* W2Pt4Ni3 in C2/m: PBEsol frequency of the lowest Γ-point optical mode (negative values denote imaginary frequencies) 80.07 cm-1
* Nb2Ru3In in P4/mmm, Ru_In×, 24-atom simulation cell: optB86b-vdW density of states N(E) averaged over approximately EF ± 0.4 eV 0.925 states/eV per atom
* Ta2WMn, (100) film, about 9 Å thick ({110} on the underlying cubic axes), with Re for the outermost Mn: PBEsol calculated bandgap energy 0.00 eV
* KHBrI in Pm, neutral K interstitial, 48-atom cell: HSE06 (remark: doubtful) total spin moment per cell 1 μ_B
* ScZr5Zn4 in P4/mmm: PET-MAD-S 1.6 (machine-learned potential) (remark: doubtful: it relaxed to a cell whose proportions differ from the given one's by over 8%) compression modulus 93 GPa
* Ru7Rh5 in P-6m2: LDA density of states N(E) averaged over approximately EF ± 0.4 eV 1.029 states/eV per atom
* LaMnNP in P4/nmm, Hf_La, 1 in every 8 substituted: PBEsol cell length a 3.745 Å, lattice parameter c 8.069 Å, avg. dopant–NN distance (5 neighbors) 2.344 Å, lattice volume change on a per-atom basis -2.454 %
* CeRuSi3 in I4mm, Os_Ru, 1 in every 5 substituted: PET-OMat-S (machine-learned potential) substitutional energy 0.27 eV
* Cs2IrOCl5 in Cmcm: r2SCAN+D3(BJ) largest local magnetic moment (spin contribution) 0.832 μ_B
* Ba3CuIn in C2/m, (110) surface, 8.4 Å film: HSEsol work function Φ 2.11 eV
* NbWS3Te in Pm, V_W×, 36 atoms per supercell, pure elements as reference: HSE06+D3(BJ) (remark: doubtful: it includes the strain energy of another functional's geometry) defect formation enthalpy ΔHf 4.72 eV
* GeSe2 (germanium diselenide) in I-42d, W_Ge, 1 in every 10 substituted: PBEsol substitutional energy 1.27 eV
* Tl2MnSnTe4(100) slab in I-42m, 8.4 Å thick film: HISS (remark: not the ground state) calculated bandgap energy 1.56 eV
* V5B2P in I4/mcm, neutral H interstitial, 32-atom cell, from the pure elements: vdW-DF-cx (remark: doubtful: it includes the strain energy of another functional's geometry) defect formation enthalpy ΔHf -0.60 eV
* MnNiF6(11-20) slab in R-3, 12.4 Å thick film: r²SCAN E_surf 1.15 J/m2
* Ca2CdBi2(100) slab in Cmc2_1, 9.5 Å thick film: r²SCAN IP 4.10 eV
* UCu2P2 in P-3m1, (11-20) surface, 3.8 Å film: PBEsol (remark: doubtful) E_surf 1.37 J/m2
* Sc6Ir5Pt(010) slab in Cmmm, 6.6 Å thick film: r2SCAN+SOC density of states N(E) averaged over approximately EF ± 0.2 eV 0.500 states/eV per atom
* LaBiTe(100) slab in Pnma, 8.0 Å thick film: HSE06 work function Φ 4.38 eV
* Hf5Ge3 in P6_3/mcm, Nb_Hf (8-fold site), 1 in every 20 substituted: r²SCAN substitutional energy -0.04 eV
* yavapaiite-type BaHfP2O8, Ge_P, 1 in every 6 substituted: HSE06 calculated widest band gap in the vicinity of the Fermi level 4.332 eV, calculated occupied-unoccupied gap 2.439 eV, total spin moment per cell 1 μ_B, largest local magnetic moment (spin contribution) 0.803 μ_B
* MgCdHg2Te4(11-20) slab in R3m, 6.9 Å thick film: r²SCAN E_surf 0.25 J/m2
* Ti3Ru2(110) slab in P4/mmm, 4.3 Å thick film: PBEsol density of states N(E) averaged over approximately EF ± 0.2 eV 0.832 states/eV per atom
* Ba2La4As3N2 in I4/mmm, neutral N vacancy, 33-atom cell, from the pure elements: r²SCAN defect formation enthalpy ΔHf 3.23 eV
* Sc5Ir3 in P-1, Ti substituting for Sc (site 2 of 3), 1 in 20: r²SCAN substitutional energy 0.65 eV
* InMnGaF6 in P312: PBEsol formation energy -2.28 eV per atom
* BaCoS2O8 in C2/m, Co_i×, 36-atom simulation cell: HSE06 calculated widest band gap in the vicinity of the Fermi level 1.025 eV, calculated occupied-unoccupied gap 0.259 eV, total spin moment per cell 10 μ_B, largest local magnetic moment (spin contribution) 2.659 μ_B
* Ca2LaRuO6 in R-3: PBEsol strong optical absorption onset E_onset at 10 μm⁻¹ 1.862 eV, R at 589 nm 29.74 %, n(589 nm) 3.134, extinction coefficient at 589 nm 0.867, n(193 nm) 2.318, extinction coefficient at 193 nm 1.345
* Mg3ZnSe4 in P-43m, Te_Se, dopant: Te, 25%: HSE06 cell length a 6.015 Å, avg. dopant–NN distance (4 neighbors) 2.710 Å, lattice volume change on a per-atom basis 6.412 %
* SrCaNi4F12 in C2/m: r²SCAN average nearest-neighbor distance around Sr (CN = 6) 2.398 Å, average nearest-neighbor distance around Ca (CN = 6) 2.319 Å
* PdAuIn2, (110) film, about 12 Å thick, with Ag for the outermost In: HSE06 work function Φ 4.68 eV
* Co6Ni7Cu in P3m1, Ag substituting for Ni (site 6 of 7), 14.3% Ag: v2-sregTM density of states N(E) averaged over approximately EF ± 0.4 eV 0.961 states/eV per atom, spin polarization near the Fermi level -66.66 %, largest local magnetic moment (spin contribution) 1.827 μ_B